First-principles data

Task: estimate the r2SCAN+rVV10 result for a surface Si atom (bonded to 3 Co and 3 Si, and to Ga of the adsorbate; level with the adsorbate-free surface's top heavy atom) beside reacted GaEt3 (split into C4H10Ga (on Co and Si) and C2H5 (on Si)) on CoSi2(111) (bare, Si-Co-Si termination) (adsorbed at a surface density of 0.91 × 10¹⁴ per cm²) (remark: other products may be lower).
Answer: shortest Si-Co bond distance 2.25 angstrom, maximum bond distance r_max(Si–Co) 2.28 angstrom, shortest Si-Si bond distance 2.60 angstrom, longest Si-Si bond distance 2.62 angstrom and distance from surface Si to the bonded Ga atom of the adsorbate 2.71 angstrom